First-principles data

| Compound | Symmetry | Case | Method | Result |
|---|---|---|---|---|
| Ti3CrPt12 | P4/mmm | substitutional zirconium impurity at the titanium site (Zr_Ti) (site 2 of 2), 1 in 6 | r2SCAN meta-GGA | N(E) within ~0.4 eV of EF 0.561 states/eV per atom; spin polarisation near the Fermi level 30.44 %; net spin magnetisation per cell 7.159 μB; highest spin moment of any atom 3.533 μB |
| V2Pd | P4/nmm | - | r2SCAN meta-GGA | N(E) within ~0.4 eV of EF 0.903 states/eV per atom |
| Zr3Ti3Au2 | Pmm2 | - | HSE06 hybrid DFT | N(E) within ~0.4 eV of EF 0.657 states/eV per atom |
| HfNb2Si2C5 | Cm | substitutional yttrium impurity at the niobium site (Y_Nb) (site 1 of 2), 1 in 6 | r2SCAN meta-GGA | N(E) within ~0.4 eV of EF 0.315 states/eV per atom |
| Ba3Au4 | R-3 | substitutional copper impurity at the gold site (Cu_Au) (site 1 of 3), 1 in 16 | DFT (PBEsol) | N(E) within ~0.4 eV of EF 0.545 states/eV per atom |
| Ta4InC2As | P-6m2 | substitutional silicon impurity at the arsenic site (Si_As), 1 in 4 | r2SCAN meta-GGA | N(E) within ~0.4 eV of EF 0.369 states/eV per atom |
| Ca4Cu | P-421c | substitutional zinc impurity at the copper site (Zn_Cu), 12.5% Zn | HISS | N(E) within ~0.4 eV of EF 0.750 states/eV per atom |
| In3Au3PdSn2 | P3m1 | substitutional cadmium impurity at the tin site (Cd_Sn) (10-fold site), 1 in 8 | r2SCAN+SOC | N(E) within ~0.4 eV of EF 0.324 states/eV per atom |
| Hf2NbCr2C5 | R3m | neutral Nb-on-Hf antisite (site 1 of 2), 40-atom cell | r2SCAN meta-GGA | N(E) within ~0.4 eV of EF 0.324 states/eV per atom; spin polarisation near the Fermi level 27.32 %; highest spin moment of any atom 2.157 μB |
| CaRhSn2 | P21/m | - | DFT-LDA | N(E) within ~0.4 eV of EF 0.416 states/eV per atom |
| Zr7As4 | P-1 | - | HSE12s | N(E) within ~0.4 eV of EF 0.532 states/eV per atom |
| SrAuBi | F-43m | - | DFT (PBEsol) | N(E) within ~0.4 eV of EF 0.153 states/eV per atom; G_VRH 21.25 GPa; E_VRH 56.13 GPa; single-crystal elastic constant C11 87.96 GPa; single-crystal elastic constant C12 34.22 GPa; single-crystal elastic constant C44 18.16 GPa |